We ran scalar-relativistic ωB97M-V on the Ga–Se pair (neutral atoms, isolated) (lowest electronic state found, head-on collision, by centre-of-mass energy) (remark: not checked against measurements) and found that its distance of closest approach (at 1000 eV) is 0.588 Å and its distance of closest approach (at 3000 eV) is 0.4094 Å.
We ran scalar-relativistic CCSD(T) on an isolated pair of neutral Rb and La atoms (lowest electronic state found, head-on collision, by centre-of-mass energy) (remark: not checked against measurements) and found that its distance of closest approach (at 1 eV) is 2.618 Å, its distance of closest approach (at 3 eV) is 2.331 Å, its distance of closest approach (at 10 eV) is 1.983 Å, its distance of closest approach (at 30 eV) is 1.639 Å, its distance of closest approach (at 100 eV) is 1.279 Å and its distance of closest approach (at 300 eV) is 0.971 Å.
We ran scalar-relativistic ωB97M-V on the He–Ir pair (neutral atoms, isolated) (lowest electronic state found, head-on collision, by centre-of-mass energy) (remark: not checked against measurements) and found that its distance of closest approach (at 300 eV) is 0.4747 Å, its distance of closest approach (at 1000 eV) is 0.3015 Å and its distance of closest approach (at 3000 eV) is 0.1848 Å.
When an isolated pair of neutral Ag and Cs atoms (lowest electronic state found, head-on collision, by centre-of-mass energy) is calculated with scalar-relativistic ωB97M-V (remark: not checked against measurements), the distance of closest approach (at 1000 eV) is 0.730 Å and the distance of closest approach (at 3000 eV) is 0.527 Å.
When the Fe–Rb pair (neutral atoms, isolated) (lowest electronic state found, head-on collision, by centre-of-mass energy) is calculated with scalar-relativistic CCSD(T) (remark: not checked against measurements; less sure, as one determinant describes the pair poorly), the distance of closest approach (at 10 eV) is 1.574 Å.
When the K–Br pair (neutral atoms, isolated) (lowest electronic state found, head-on collision, by centre-of-mass energy) is calculated with scalar-relativistic CCSD(T) (remark: not checked against measurements), the distance of closest approach (at 1 eV) is 1.990 Å, the distance of closest approach (at 3 eV) is 1.896 Å, the distance of closest approach (at 10 eV) is 1.689 Å, the distance of closest approach (at 30 eV) is 1.396 Å, the distance of closest approach (at 100 eV) is 1.065 Å and the distance of closest approach (at 300 eV) is 0.789 Å.
We ran scalar-relativistic r2SCAN on an isolated pair of neutral Ar and Fe atoms (lowest electronic state found, head-on collision, by centre-of-mass energy) (remark: not checked against measurements) and found that its distance of closest approach (at 1000 eV) is 0.4835 Å and its distance of closest approach (at 3000 eV) is 0.3241 Å.
We ran scalar-relativistic LDA on a system of two uncharged Nb atoms in free space (lowest electronic state found, head-on collision, by centre-of-mass energy) (remark: not checked against measurements) and found that its distance of closest approach (at 1 eV) is 1.577 Å, its distance of closest approach (at 3 eV) is 1.543 Å, its distance of closest approach (at 10 eV) is 1.456 Å, its distance of closest approach (at 30 eV) is 1.317 Å, its distance of closest approach (at 100 eV) is 1.109 Å and its distance of closest approach (at 300 eV) is 0.899 Å.
We ran scalar-relativistic ωB97M-V on the S–K pair (neutral atoms, isolated) (lowest electronic state found, head-on collision, by centre-of-mass energy) (remark: not checked against measurements) and found that its distance of closest approach (at 1000 eV) is 0.4451 Å and its distance of closest approach (at 3000 eV) is 0.2851 Å.
When the P–Sr pair (neutral atoms, isolated) (lowest electronic state found, head-on collision, by centre-of-mass energy) is calculated with scalar-relativistic Hartree-Fock (remark: not checked against measurements), the distance of closest approach (at 1 eV) is 2.296 Å, the distance of closest approach (at 3 eV) is 2.057 Å, the distance of closest approach (at 10 eV) is 1.685 Å, the distance of closest approach (at 30 eV) is 1.362 Å, the distance of closest approach (at 100 eV) is 1.056 Å and the distance of closest approach (at 300 eV) is 0.771 Å.
When the Ne–Ag pair (neutral atoms, isolated) (lowest electronic state found, head-on collision, by centre-of-mass energy) is calculated with scalar-relativistic r2SCAN (remark: not checked against measurements), the distance of closest approach (at 1 eV) is 2.003 Å, the distance of closest approach (at 3 eV) is 1.736 Å, the distance of closest approach (at 10 eV) is 1.459 Å, the distance of closest approach (at 30 eV) is 1.217 Å, the distance of closest approach (at 100 eV) is 0.944 Å and the distance of closest approach (at 300 eV) is 0.705 Å.
We ran scalar-relativistic ωB97M-V on the K–Nb pair (neutral atoms, isolated) (lowest electronic state found, head-on collision, by centre-of-mass energy) (remark: not checked against measurements) and found that its distance of closest approach (at 1000 eV) is 0.561 Å and its distance of closest approach (at 3000 eV) is 0.384 Å.
We ran scalar-relativistic PBE0 on the Tc–Bi pair (neutral atoms, isolated) (lowest electronic state found, head-on collision, by centre-of-mass energy) (remark: not checked against measurements) and found that its distance of closest approach (at 300 eV) is 1.005 Å, its distance of closest approach (at 1000 eV) is 0.751 Å and its distance of closest approach (at 3000 eV) is 0.550 Å.
We ran scalar-relativistic LDA on an isolated pair of neutral Cr and Ag atoms (lowest electronic state found, head-on collision, by centre-of-mass energy) (remark: not checked against measurements) and found that its distance of closest approach (at 1000 eV) is 0.602 Å and its distance of closest approach (at 3000 eV) is 0.4207 Å.
We ran scalar-relativistic r2SCAN on the Rh–Ba pair (neutral atoms, isolated) (lowest electronic state found, head-on collision, by centre-of-mass energy) (remark: not checked against measurements) and found that its distance of closest approach (at 1 eV) is 1.780 Å, its distance of closest approach (at 3 eV) is 1.726 Å, its distance of closest approach (at 10 eV) is 1.607 Å, its distance of closest approach (at 30 eV) is 1.434 Å, its distance of closest approach (at 100 eV) is 1.200 Å and its distance of closest approach (at 300 eV) is 0.974 Å.
When the Ne–Ca pair (neutral atoms, isolated) (lowest electronic state found, head-on collision, by centre-of-mass energy) is calculated with scalar-relativistic ωB97M-V (remark: not checked against measurements), the distance of closest approach (at 1000 eV) is 0.3905 Å and the distance of closest approach (at 3000 eV) is 0.2376 Å.
When an isolated pair of neutral S and In atoms (lowest electronic state found, head-on collision, by centre-of-mass energy) is calculated with scalar-relativistic PBE0 (remark: not checked against measurements), the distance of closest approach (at 1 eV) is 1.758 Å, the distance of closest approach (at 3 eV) is 1.688 Å, the distance of closest approach (at 10 eV) is 1.535 Å, the distance of closest approach (at 30 eV) is 1.319 Å, the distance of closest approach (at 100 eV) is 1.037 Å and the distance of closest approach (at 300 eV) is 0.803 Å.
We ran scalar-relativistic ωB97M-V on the Ag–La pair (neutral atoms, isolated) (lowest electronic state found, head-on collision, by centre-of-mass energy) (remark: not checked against measurements) and found that its distance of closest approach (at 1000 eV) is 0.727 Å and its distance of closest approach (at 3000 eV) is 0.527 Å.
We ran scalar-relativistic LDA on the Mg–Pd pair (neutral atoms, isolated) (lowest electronic state found, head-on collision, by centre-of-mass energy) (remark: not checked against measurements) and found that its distance of closest approach (at 1000 eV) is 0.509 Å and its distance of closest approach (at 3000 eV) is 0.340 Å.
We ran scalar-relativistic LDA on the Sb–Ba pair (neutral atoms, isolated) (lowest electronic state found, head-on collision, by centre-of-mass energy) (remark: not checked against measurements) and found that its distance of closest approach (at 1 eV) is 2.230 Å, its distance of closest approach (at 3 eV) is 2.121 Å, its distance of closest approach (at 10 eV) is 1.904 Å, its distance of closest approach (at 30 eV) is 1.634 Å, its distance of closest approach (at 100 eV) is 1.305 Å and its distance of closest approach (at 300 eV) is 1.016 Å.
We ran scalar-relativistic ωB97M-V on the Be–Sb pair (neutral atoms, isolated) (lowest electronic state found, head-on collision, by centre-of-mass energy) (remark: not checked against measurements) and found that its distance of closest approach (at 1 eV) is 1.777 Å, its distance of closest approach (at 3 eV) is 1.636 Å, its distance of closest approach (at 10 eV) is 1.392 Å, its distance of closest approach (at 30 eV) is 1.102 Å, its distance of closest approach (at 100 eV) is 0.809 Å and its distance of closest approach (at 300 eV) is 0.587 Å.
We ran scalar-relativistic MP2 on an isolated pair of neutral Co and Ba atoms (lowest electronic state found, head-on collision, by centre-of-mass energy) (remark: not checked against measurements) and found that its distance of closest approach (at 100 eV) is 1.072 Å, its distance of closest approach (at 300 eV) is 0.860 Å, its distance of closest approach (at 1000 eV) is 0.630 Å and its distance of closest approach (at 3000 eV) is 0.4524 Å.
When an isolated pair of neutral Zr and Ru atoms (lowest electronic state found, head-on collision, by centre-of-mass energy) is calculated with scalar-relativistic MP2 (remark: not checked against measurements), the distance of closest approach (at 300 eV) is 0.901 Å and the distance of closest approach (at 1000 eV) is 0.670 Å.
We ran scalar-relativistic LDA on an isolated pair of neutral S and Cd atoms (lowest electronic state found, head-on collision, by centre-of-mass energy) (remark: not checked against measurements) and found that its distance of closest approach (at 1000 eV) is 0.560 Å and its distance of closest approach (at 3000 eV) is 0.3814 Å.